First-principles data

crystal & symmetry & method & remark & result \\
\hline
(331) cubic Laves phase ScAl2 surface & - & r2SCAN+rVV10 & - & surface formation energy 1.70 J/m^2 \\
6H-Ba3ZnRu2O9 & - & r2SCAN & - & volume 13.7 A^3/atom \\
(112) CdIn16Ge7Te32 surface & No. 82 & r2SCAN & may be polar & surface formation energy 0.26 J/m^2 \\
ScAgSn2 & P4/mmm & r2SCAN & - & shear modulus 20 GPa; Young's modulus of elasticity 55 GPa \\